Computed values

rock-salt hafnium mononitride (Fm-3m), neutral N_i, 32-atom supercell, N-rich conditions by GGA-PBEsol (remark: doubtful) => E_form 2.99 eV